{"compound": "CaCN2(11-20)/AlGaAs2(112) [zincblende (110)] interface", "method": "r2SCAN+rVV10", "interfacial work of separation [J/m2]": 1.04, "minimum distance across the interface d_min [Å]": 1.95, "interface dipole Δ [eV]": -2.02}
{"compound": "V4As3 on c-BN(110)", "method": "r2SCAN with HSE06 band edges", "remark": "this method failed its lab check", "φBn [eV]": 3.03, "φBp [eV]": 2.76}
{"compound": "AlP(110)/ZnGeP2(110) interface", "method": "r2SCAN+rVV10", "interfacial work of separation [J/m2]": 2.15, "closest atomic contact across the interface [Å]": 2.33, "interface dipole Δ [eV]": -0.17}
{"compound": "amorphous ZrO2–crystalline MoAlN2 interface, with 4.5 interfacial O atoms per nm²", "method": "r2SCAN with HSE06 band edges", "remark": "a learned potential made the glass; doubtful", "φBp [eV]": 3.116}